Calculated properties

According to DFT (r2SCAN), an O atom (bonded to 1 In, 1 Ga and 1 Zn at 1.81 to 2.29 Å) in amorphous InGaZnO4 of low density (5.24 g/cm³) (defect-free, quenched sample 7) (remark: such values missed their lab check; a learned potential made the glass) has a ¹⁷O quadrupole coupling constant (C_Q) of 5.14 MHz and an EFG asymmetry parameter η of 0.18.